Computed values

Calculations on monoclinic OsSr2LiN4 in P21/m with r²SCAN yield a magnitude of the Os quadrupole coupling constant of 333 MHz and a highest ν_NQR(Os) of 170 MHz.
Calculations on cubic Ir6Y2B in Fm-3m with r²SCAN yield a main component Vzz of the EFG tensor at Ir of -9.67 ×10²¹ V/m², an electric field gradient asymmetry η at the iridium nucleus of 0.00, a magnitude of the Ir quadrupole coupling constant of 191 MHz and a highest ν_NQR(Ir) of 95.4 MHz.
Calculations on holes in trigonal NiSrTeO6 in P312 with HSE06+SOC (remark: The holes are so heavy that they may hop rather than move in bands, which the calculation assumes) yield a 300 K Seebeck coefficient when doped to 1e+18 carriers per cubic centimeter of 782 μV/K, a 300 K Seebeck coefficient when doped to 1e+19 carriers per cubic centimeter of 584 μV/K, a 300 K Seebeck coefficient when doped to 1e+20 carriers per cubic centimeter of 387 μV/K and a 300 K Seebeck coefficient when doped to 1e+21 carriers per cubic centimeter of 200 μV/K.
Calculations on ScPt2B in P6222 with r²SCAN yield a main component Vzz of the EFG tensor at Pt of 16.2 ×10²¹ V/m² and an electric field gradient asymmetry η at the platinum nucleus of 0.22.